Formula; Symmetry; Method; Incompressibility [GPa]
Hg4PdRh3Tl2; I4/mcm; DFT (r2SCAN); 100